Crystal & Symmetry & Method & Remark & Result \\
\hline
K2NaCrH6 & Fm-3m & DFT (r2SCAN) & - & mean-field ordering temperature 7.0 K; paramagnetic Curie–Weiss temperature -21 K; bandwidth of the spin-wave dispersion 2.4 meV; maximum magnon velocity 1.5 km/s; slowest magnon speed 0.10 km/s \\
Sc2Ag3Au & P4mm & DFT (r2SCAN) & metallic, and in good metals electrons carry most of the heat & K/G 2.42; longitudinal speed of sound 4.24 km/s; transverse sound velocity 2.19 km/s; mean sound velocity vm 2.45 km/s; Debye characteristic temperature 276 K; κ_min 0.69 W m⁻¹ K⁻¹ \\
Sc2MoAl3 & R-3m & DFT (r2SCAN) & - & Sc 3d PDOS per atom integrated over occupied states 1.7; centre of gravity of the occupied Sc 3d states with respect to the Fermi energy -1.49 eV; Mo 4d PDOS per atom integrated over occupied states 5.6; centre of gravity of the occupied Mo 4d states with respect to the Fermi energy -1.72 eV; Al 3p PDOS per atom integrated over occupied states 2.4; centre of gravity of the occupied Al 3p states with respect to the Fermi energy -3.00 eV \\
C8H12N6NiO2S2 & P2_1/c & r2SCAN+rVV10 & - & N 2p PDOS per atom integrated over occupied states 3.8; DOS-weighted average of E − E_VBM over occupied N 2p states -4.08 eV; H 1s PDOS per atom integrated over occupied states 0.6; DOS-weighted average of E − E_VBM over occupied H 1s states -5.53 eV; S 3p PDOS per atom integrated over occupied states 2.7; DOS-weighted average of E − E_VBM over occupied S 3p states -4.73 eV \\
C24H32N6NiO12 & P-1 & r2SCAN+rVV10 & - & minimum nickel–oxygen bond distance d_min 2.03 Å \\
SrCa2Rh & Cmcm & DFT (r2SCAN) & - & (ρλ)_max (worst transport axis) 27.2 ×10⁻¹⁶ Ω m² \\
Pd5Ge3 & C2/c & DFT (r2SCAN) & - & heat of formation -0.4 eV per atom \\
Zn3Al2 & R-3m & DFT (r2SCAN) & - & plasma energy ħω_p 9.49 eV; rms band velocity at the Fermi level 14.0 ×10⁵ m/s; ρ0 × λ 7.98 ×10⁻¹⁶ Ω m²; min. plasma freq. 8.93 eV; largest intraband plasma frequency 9.76 eV; product of resistivity and electron mean free path along the most favourable axis 7.48 ×10⁻¹⁶ Ω m² \\
Cs3Sc2CrTe6 & C2/m & r2SCAN+rVV10 & - & electric field gradient (EFG) Vzz at scandium nuclei 0.40 ×10²¹ V/m²; electric field gradient asymmetry η at the scandium nucleus 0.25; unsigned quadrupole coupling constant (QCC) of Sc 2.15 MHz; highest nuclear quadrupole resonance frequency of scandium 0.458 MHz; electric field gradient (EFG) Vzz at chromium nuclei 0.30 ×10²¹ V/m²; electric field gradient asymmetry η at the chromium nucleus 0.80 \\
C10H10ClNO3 & P2_1 & r2SCAN+rVV10 & - & hull distance 261 meV atom⁻¹; E_coh 4.90 eV per atom; ρ_calc 1.62 g/cc \\
MgV3I8 & C2/m & r2SCAN+U+rVV10 & - & in-plane electron mass 3.7 m_0; electron DOS mass mde 8.6 m_0; 300 K effective density of conduction-band states NC 6.3e+20 cm^-3; energy separation to the next conduction band of the same spin 0.00 eV; effective mass of a hole (m*h) 10 m_0; in-plane hole mass 9.3 m_0 \\
Fe2VSe4 & C2/m & DFT (r2SCAN) & - & N(EF) 0.28 per eV per atom \\